Simulation summary

formula & space group & system & theory & remark & result \\
\hline
gaseous CoCp(C2Me2)(CO)⁺ & - & doublet, cation of: (2-butyne)(carbonyl)(cyclopentadienyl)cobalt & B2GP-PLYP-D3(BJ)//ωB97X-D3(BJ) & spin-contaminated & Eel(quartet) − Eel(doublet) 0.94 eV \\
VN & Fm-3m & in shear on (001) along [110], other stresses relaxed & DFT-PBEsol & in r2SCAN the structure is unstable, or nearly so, even before it's strained & true stress in shear at 21% strain 20.7 GPa; true stress in shear at 24.5% strain 23.9 GPa; true stress in shear at 28% strain 27.3 GPa; true stress in shear at 31.5% strain 30.5 GPa; true stress in shear at 35% strain 33.1 GPa; true stress in shear at 38.5% strain 34.3 GPa \\
the aqueous cleavage of the Si-O bond of Si(OSiH3)3-OH (a cluster model of SiO2) by OH⁻ with N(CH3)4⁺ & - & 3 further explicit waters, etchant at 1 mol/L, its parts already together, associative path & PBE0-D3(BJ)/SMD//B3LYP-D4 & this method missed its lab check & ΔG‡(25 °C, largest rise from reactants or any earlier minimum) 70.9 kJ mol⁻¹; decadic logarithm of the Eyring–Polanyi rate per bond in s⁻¹ at 25 °C with the pre-formed etchant complex at 1 mol dm⁻³ 0.4 \\
protonolysis reaction Ta(CH3O)5(g) + HCl(g) → Ta(CH3O)4Cl(g) + CH3OH(g) & - & - & ωB97M-V//ωB97X-D3(BJ) & - & quantum tunnelling correction factor at 100 °C from the Eckart model for the highest transition state 1; quantum tunnelling correction factor at 200 °C from the Eckart model for the highest transition state 1; quantum tunnelling correction factor at 300 °C from the Eckart model for the highest transition state 1; quantum tunnelling correction factor at 400 °C from the Eckart model for the highest transition state 1 \\
the reaction SiCl3* → SiCl2* + Cl* on Rh(100) & - & - & r²SCAN+rVV10//rev-vdW-DF2 & not checked against measurements & surface reaction energy ΔE, each adsorbate in its own cell -1.08 eV \\
α-PdCl2(110) & - & reaction Pd(OH)2* → Pd vacancy + Pd(OH)2(g) at a top Pd atom (originally bonded to 4 Cl), 1.55 nm² cell & r²SCAN+rVV10 & not checked against measurements & ΔE_des of the etch product 5.45 eV \\
monoclinic ZrO2 & P21/c & W on Zr's site, charge 0, spin 1, about C1 symmetry, nucleus: Zr with 7 O at 2.05 to 2.28 Å, 3.44 Å from the atom with the most spin & DD-PBE0 on HSE06 geometries & hardly checked against measurements for such a metal; the isotropic part is numerically unsure by about 3 MHz; the isotropic part lacks core polarization & ⁹¹Zr isotropic hyperfine coupling constant -4.72 MHz \\
the gas-phase abstraction Mo(PhEt)2 + CH3 → Mo(cyclo[C(CHCH3)CHCHCHCHCH])(PhEt) + CH4 & - & PhEt: ethylbenzene & transition-state theory with Eckart tunneling on PBE0-D3(BJ)//ωB97X-D3(BJ) & not checked against measurements & log10 of the high-pressure-limit rate constant (cm³ molecule⁻¹ s⁻¹) at 100 °C -16.3; log10 of the high-pressure-limit rate constant (cm³ molecule⁻¹ s⁻¹) at 200 °C -15.7; log10 of the high-pressure-limit rate constant (cm³ molecule⁻¹ s⁻¹) at 300 °C -15.2; log10 of the high-pressure-limit rate constant (cm³ molecule⁻¹ s⁻¹) at 400 °C -14.8 \\
reaction of H3PO4 with TaO(OH)2–OTaO(OH)2 (model compound for Ta2O5) that cleaves the Ta–O linkage in aqueous solution & - & 6 further explicit waters, etchant at 1 mol/L, an alternative to the lowest path found, a path on which the metal first binds the new group & LC-ωPBE-D3(BJ)/SMD//B3LYP-D4 & this method missed its lab check; the metal has fewer neighbors than in many solids, so may react far more easily than its film; the metal may hold too few waters; ωB97M-V's barriers on metals are below measured ones; forms with a further bridge, which can be much lower, were left out & ΔG‡(25 °C, largest rise from reactants or any earlier minimum) 73.3 kJ mol⁻¹ \\
ScCl3 on the Sc/Si-terminated ScSi(010) surface (c < a < b setting) & - & - & detailed balance with unit sticking on RPBE//rev-vdW-DF2 & the same calculation in rev-vdW-DF2 missed its lab check on binding energies & base-10 logarithm of the desorption rate constant in s⁻¹ at 200 °C -12.1; base-10 logarithm of the desorption rate constant in s⁻¹ at 300 °C -7.0; base-10 logarithm of the desorption rate constant in s⁻¹ at 400 °C -3.4 \\
the aqueous cleavage of the Si-N bond of Si(NH2)2(OH)-NHSiH3 (a cluster model of silicon nitride) by HF & - & no further explicit waters, etchant at 1 mol/L, an alternative to the lowest path found, associative path & PBE0-D3(BJ)/SMD//B3LYP-D4 & this method missed its lab check; ωB97M-V's Si-N barriers are far below those from measured etch rates & ΔG‡(25 °C, largest rise from reactants or any earlier minimum) 118.6 kJ mol⁻¹ \\
F-43m BAs host with sulfur incorporated at 1.56% of the arsenic lattice positions (5.7×10²⁰ cm⁻³) & - & periodic array of neutral dopants, at the undoped r2SCAN lattice, no spin-orbit coupling & DFT-r2SCAN & the same calculation in HSE06 missed its lab check & theoretical ΔEg on doping (host-like band edges) -0.029 eV \\
reaction dmap* → CH3N(CH3)CH2C(CH3)O* + H* on Al/Ni-terminated NiAl(110) precovered with 6.4 O per nm² & - & 0.94 nm² cell, dmap: 1-dimethylamino-2-propoxide & rev-vdW-DF2 & this method missed its lab check on clean surfaces' barriers; the surface itself rearranges; the layer rearranges into a higher form than its reference, and a lower one may exist; the barrier may be too high, as the path starts above the reactants' lowest state; the search may have missed a lower arrangement of the layer & reverse activation energy relative to the separately adsorbed products 0.68 eV \\
B4 ZnO & - & Ag_Zn–Sn_Zn pair, charge +2, spin 1/2, about C1 symmetry, nucleus: Zn with 4 O at 1.96 to 1.98 Å, 3.47 Å from the atom with the most spin & r²SCAN on HSE06 geometries & the isotropic part lacks core polarization & ⁶⁷Zn isotropic hyperfine interaction A_iso -7.24 MHz; axial component (A∥ − A_iso)/2 of the ⁶⁷Zn hyperfine tensor -1.31 MHz \\
dissociation of adsorbed NbBr5 into adsorbed NbBr4 and Br on the I-covered, Si-terminated NbSi2(10-12) surface (5.2 I nm⁻²) & - & 1.53 nm² cell & optB88-vdW//rev-vdW-DF2 & the same calculation in rev-vdW-DF2 missed its lab check on clean surfaces' barriers; an adsorbed state may be short-lived; the saddle has no imaginary mode on a rigid slab; the surface itself rearranges; the layer rearranges into a higher form than its reference, and a lower one may exist & activation energy (Ea) relative to the adsorbed reactant state 1.58 eV \\
pristine AlN(10-10) & - & As atom (in AsH2; bonded to 2 H, and to 2 Al of the surface) of reacted AsH3 (split into AsH2 (on Al) and H (on N)), coverage 1.08 per nm² & r²SCAN ΔSCF on r²SCAN+rVV10 geometries & its lab check passed, but had no case like this; its calibration, in a metal, may not carry over; other products may be lower & EB(As 3d5/2) (adsorbate-free surface E_vac = 0, calibrated to one experimental line) 46.57 eV \\